Q: What does r²SCAN on r²SCAN+rVV10 geometries give for the 2H polytype of WSe2 (P63/mmc) with tellurium replacing 6.25% of the selenium (2.0×10²¹ dopant atoms per cm³) (bulk layered structure, periodically repeated neutral impurities, r2SCAN+rVV10 lattice of the pure host, spin-orbit coupling not included) (remark: not checked against measurements)?
A: The energy of the conduction valley at 0.25 of the way from K to H relative to the band edge (undoped host) is 0.255 eV, the change on doping in the energy of the conduction valley at 0.25 of the way from K to H relative to the band edge is 0.081 eV, the depth of the valence valley at K below the valence band edge (undoped host) is 0.225 eV and the change on doping in the depth of the valence valley at K below the valence band edge is -0.022 eV.

Q: What does r²SCAN on r²SCAN+rVV10 geometries give for Cl-doped 2H-WS2 (P63/mmc) with 1.56% of S sites substituted (5.7×10²⁰ cm⁻³) (bulk, supercell with neutral dopants, fixed undoped r2SCAN+rVV10 lattice, Wyckoff site symmetry m, spin-orbit coupling omitted) (remark: not checked against measurements; another form is close in energy, and other methods may prefer it)?
A: The energy of the conduction valley at 0.25 of the way from K to H relative to the band edge (undoped host) is 0.168 eV and the change on doping in the energy of the conduction valley at 0.25 of the way from K to H relative to the band edge is 0.036 eV.

Q: What does r²SCAN on r²SCAN+rVV10 geometries give for Cl-doped 2H-MoSe2 (P63/mmc) with 2.08% of Se sites substituted (6.7×10²⁰ cm⁻³) (bulk layered host, neutral dopants in periodic supercell geometry, lattice held at undoped r2SCAN+rVV10 values, site sym. 3m, w/o SOC) (remark: not checked against measurements; another form is close in energy, and other methods may prefer it)?
A: The energy of the conduction valley at 0.25 of the way from K to H relative to the band edge (undoped host) is 0.179 eV, the depth of the valence valley at K below the valence band edge (undoped host) is 0.323 eV and the change on doping in the depth of the valence valley at K below the valence band edge is -0.005 eV.

Q: What does TASK on r²SCAN+rVV10 geometries give for 2H-WS2 (P63/mmc) with Ti on 4.17% of the W sites (7.7×10²⁰ cm⁻³) (bulk layered crystal, periodic array of neutral dopants, at the undoped r2SCAN+rVV10 lattice, no spin-orbit coupling) (remark: not checked against measurements; its carriers just fill a band of the ordered array, and might be free in a random alloy)?
A: The energy of the conduction valley at 0.25 of the way from K to H relative to the band edge (undoped host) is 0.022 eV and the change on doping in the energy of the conduction valley at 0.25 of the way from K to H relative to the band edge is 0.016 eV.